- an intermediate of the gas-phase oxidative addition RhCl(CO) + Si2H6 → Rh(SiH3)2Cl(CO), triplet, with both the old and the new bonds: ωB97M-V//ωB97X-D3(BJ) (remark: not checked against measurements) enthalpy change from the free reactants at 298 K -75.3 kJ/mol
- reaction intermediate of TaCl5 + AlI3 → TaCl4I + AlClI2 (ligand exchange, gas phase), singlet, with both the old and the new bonds: PW6B95-D3(BJ)//ωB97X-D3(BJ) (remark: not checked against measurements) enthalpy change from the free reactants at 298 K -93.5 kJ/mol
- product-complex minimum on the gas-phase potential energy surface for C6H5NH2 + Si(OCH3)(OSiH3)3 → Si(OH)(OSiH3)3 + C6H5NHCH3, singlet; second reactant: a molecular model of a methoxy group; surface modeled: silica: PW6B95-D3(BJ)//ωB97X-D3(BJ) (remark: not checked against measurements) enthalpy change from the free reactants at 298 K -69.3 kJ/mol
- reactant complex of the gas-phase reaction Si(CH3)3(NHSi(CH3)3) + SiF(OH)(OSiH3)2 → Si(CH3)3(OSiF(OSiH3)2) + Si(CH3)3(NH2), singlet; second reactant: a molecular model of a silanol beside a fluoride; surface modeled: silica: PBE0-D3(BJ)//ωB97X-D3(BJ) (remark: not checked against measurements) enthalpy change from the free reactants at 298 K -47.3 kJ/mol
- NbCl5···SiH3N(CH3)2 reactant complex on the gas-phase ligand-exchange pathway to Nb(N(CH3)2)Cl4 + SiH3Cl, singlet: PW6B95-D3(BJ)//ωB97X-D3(BJ) (remark: not checked against measurements) enthalpy change from the free reactants at 298 K -76.5 kJ/mol
- intermediate on the gas-phase potential energy surface for Ir(CH2CHCH2)(CO)3 + SiH4 → Ir(SiH3)(CO)3 + CH3CHCH2, singlet, whose only reacting bonds are the old Ir-C and the new Ir-Si: r2SCAN-D4//ωB97X-D3(BJ) (remark: not checked against measurements) enthalpy change from the free reactants at 298 K -32.1 kJ/mol
- reactant complex of the gas-phase oxidative addition Ir(EtCp) + CH3CH2I → Ir(C2H5)(EtCp)I, triplet: PW6B95-D3(BJ)//ωB97X-D3(BJ) (remark: not checked against measurements; strong spin-orbit coupling is left out) enthalpy change from the free reactants at 298 K -144.1 kJ/mol
- reactant complex of the gas-phase reaction MoO2Br2 + Si(O)(OSiH3)2 → MoO2(OSiBr(OSiH3)2)Br, singlet; second reactant: a molecular model of a silanone, which is an Si=O; surface modeled: silica: r2SCAN-D4//ωB97X-D3(BJ) (remark: not checked against measurements) enthalpy change from the free reactants at 298 K -44.7 kJ/mol
- pre-reaction complex of the gas-phase insertion GeH4 + SiH2 → GeH3SiH3, singlet: PW6B95-D3(BJ)//ωB97X-D3(BJ) (remark: not checked against measurements) enthalpy change from the free reactants at 298 K -49.2 kJ/mol
- the reactant complex of the gas-phase ligand exchange Rh(CH2CHCH2)3 + AlH(CH3)2 → RhH(CH2CHCH2)2 + Al(CH2CHCH2)(CH3)2, singlet: PW6B95-D3(BJ)//ωB97X-D3(BJ) (remark: not checked against measurements) enthalpy change from the free reactants at 298 K -56.2 kJ/mol
- an intermediate of the gas-phase ligand exchange MoHCp(CO)3 + AlH3 → MoH2(CO)3 + AlH2Cp, singlet, with both the old and the new bonds: PBE0-D3(BJ)//ωB97X-D3(BJ) (remark: not checked against measurements) enthalpy change from the free reactants at 298 K -22.8 kJ/mol
- product-complex minimum on the gas-phase potential energy surface for WCl5 + Si(NH2)3 → WCl4 + SiCl(NH2)3, triplet; second reactant: a molecular model of a K centre, which is a threefold Si with an unpaired electron; surface modeled: silicon nitride: r2SCAN-D4//ωB97X-D3(BJ) (remark: not checked against measurements; strong spin-orbit coupling is left out) enthalpy change from the free reactants at 298 K -314.4 kJ/mol
- reactant complex for WCl5 + Si(OH)2(OSiH3)2 → W(OSi(OH)(OSiH3)2)Cl4 + HCl in the gas phase, doublet; second reactant: a molecular model of a geminal silanol; surface modeled: silica: r2SCAN-D4//ωB97X-D3(BJ) (remark: not checked against measurements; strong spin-orbit coupling is left out) enthalpy change from the free reactants at 298 K -82.0 kJ/mol
- TiBr4···SiH3N(CH3)2 reactant complex on the gas-phase ligand-exchange pathway to Ti(N(CH3)2)Br3 + SiH3Br, singlet: PBE0-D3(BJ)//ωB97X-D3(BJ) (remark: not checked against measurements) enthalpy change from the free reactants at 298 K -36.8 kJ/mol
- reactant complex of the gas-phase oxidative addition Rh(acac)(CO) + N2H4 → Rh(acac)(NH2)2(CO), singlet; acac: acetylacetonate: PBE0-D3(BJ)//ωB97X-D3(BJ) (remark: not checked against measurements) enthalpy change from the free reactants at 298 K -168.2 kJ/mol
- reactant complex of the gas-phase oxidative addition Ru(cymene) + HCl → RuH(cymene)Cl, triplet; cymene: p-cymene: r2SCAN-D4//ωB97X-D3(BJ) (ωB97X-V for some structures) (remark: not checked against measurements) enthalpy change from the free reactants at 298 K -61.7 kJ/mol
- the reactant complex of the gas-phase reaction MoO2Br2 + Si(CH3)(OSiH3)3 → MoO(OSi(OSiH3)3)(CH3)Br2, singlet; second reactant: a molecular model of a methyl; surface modeled: a low-k organosilicate: PW6B95-D3(BJ)//ωB97X-D3(BJ) (remark: not checked against measurements) enthalpy change from the free reactants at 298 K -37.0 kJ/mol
- the product complex of the gas-phase ligand exchange MoOF4 + SiH(CH3)3 → MoH(O)F3 + SiF(CH3)3, singlet: ωB97M-V//ωB97X-D3(BJ) (remark: not checked against measurements) enthalpy change from the free reactants at 298 K -87.7 kJ/mol
- reactant-complex minimum on the gas-phase potential energy surface for CH3C(O)OH + cyclo[OSiH2OSiH2] → CH3C(O)OSiH2OSiH2OH, singlet; second reactant: a molecular model of a siloxane ring of two Si; surface modeled: silica: r2SCAN-D4//ωB97X-D3(BJ) (remark: not checked against measurements) enthalpy change from the free reactants at 298 K -60.1 kJ/mol
- the product complex of the gas-phase ligand exchange RuCl2(CO)3 + Si2H6 → RuHCl(CO)3 + SiH3SiH2Cl, singlet: r2SCAN-D4//ωB97X-D3(BJ) (remark: not checked against measurements) enthalpy change from the free reactants at 298 K -90.1 kJ/mol
- the reactant complex of the gas-phase oxidative addition RhCl(PF3) + SiH2Cl2 → RhH(SiHCl2)Cl(PF3), triplet: r2SCAN-D4//ωB97X-D3(BJ) (remark: not checked against measurements) enthalpy change from the free reactants at 298 K -51.2 kJ/mol
- reactant complex of the gas-phase oxidative addition Ir(C2H4)Cp + HCl → IrH(C2H4)CpCl, singlet: ωB97M-V//ωB97X-D3(BJ) (remark: not checked against measurements) enthalpy change from the free reactants at 298 K -51.6 kJ/mol
- intermediate of the gas-phase oxidative addition Ru(Me-amd)2(CO) + H2 → RuH2(Me-amd)2(CO), singlet, with both the old and the new bonds; Me-amd: N,N'-dimethylacetamidinate: r2SCAN-D4//ωB97X-D3(BJ) (remark: not checked against measurements) enthalpy change from the free reactants at 298 K -64.6 kJ/mol
- product complex of the gas-phase ligand exchange RhCp(CO)2 + AlH3 → RhH(CO)2 + AlH2Cp, singlet: PBE0-D3(BJ)//ωB97X-D3(BJ) (remark: not checked against measurements) enthalpy change from the free reactants at 298 K -110.6 kJ/mol
- the reactant complex of the gas-phase ligand exchange Ru(EtCp)(dmpd) + Al(CH3)3 → Ru(EtCp)(CH3) + Al(dmpd)(CH3)2, singlet; dmpd: 2,4-dimethylpentadienyl: r2SCAN-D4//ωB97X-D3(BJ) (remark: not checked against measurements) enthalpy change from the free reactants at 298 K -44.6 kJ/mol
- the reactant complex of the gas-phase protolysis CuI + HCOOH → Cu(HCOO) + HI, singlet: r2SCAN-D4//ωB97X-D3(BJ) (remark: not checked against measurements) enthalpy change from the free reactants at 298 K -128.6 kJ/mol
- the reactant complex of the gas-phase oxidative addition W(CO)5 + CH3CH2I → W(C2H5)I(CO)5, singlet: r2SCAN-D4//ωB97X-D3(BJ) (remark: not checked against measurements) enthalpy change from the free reactants at 298 K -101.9 kJ/mol
- reactant complex of the gas-phase abstraction Ru(C2H5)Cp(CO)2 + CH3 → Ru(C2H4)Cp(CO)2 + CH4, doublet: r2SCAN-D4//ωB97X-D3(BJ) (remark: not checked against measurements) enthalpy change from the free reactants at 298 K -2.2 kJ/mol
- reactant complex of the gas-phase ligand exchange Al(CH3CH(CH3)O)(CH3)2 + BH3 → AlH(CH3CH(CH3)O)(CH3) + BH2CH3, singlet: PBE0-D3(BJ)//ωB97X-D3(BJ) (remark: not checked against measurements) enthalpy change from the free reactants at 298 K -165.1 kJ/mol
- the reactant complex of the gas-phase oxidative addition Co(CO)2(NO) + NH3 → CoH(NH2)(CO)2(NO), singlet: r2SCAN-D4//ωB97X-D3(BJ) (remark: not checked against measurements; spin-contaminated) enthalpy change from the free reactants at 298 K -107.5 kJ/mol
- the reactant complex of the gas-phase ligand exchange Cu(acac)2 + Zn(C2H5)2 → Cu(C2H5)(acac) + Zn(C2H5)(acac), doublet; acac: acetylacetonate: PW6B95-D3(BJ)//ωB97X-D3(BJ) (remark: not checked against measurements) enthalpy change from the free reactants at 298 K -64.5 kJ/mol
- prereaction complex for the ligand exchange AlF3(g) + Zn(C2H5)2(g) → Al(C2H5)F2(g) + Zn(C2H5)F(g), singlet: PBE0-D3(BJ)//ωB97X-D3(BJ) (remark: not checked against measurements) enthalpy change from the free reactants at 298 K -53.6 kJ/mol